First-principles data

[rev-vdW-DF2] hydrogen interstitial in the subsurface region of IrSi(011) (Si-terminated), axes b < a < c, 1.3 H atoms/nm², most stable site 2.15 to 4.3 Å deep: vibrational frequency of H in the fixed host (lowest of three modes) = 448 cm⁻¹, vibrational frequency of H in the fixed host (middle of three modes) = 731 cm⁻¹, vibrational frequency of H in the fixed host (highest of three modes) = 1039 cm⁻¹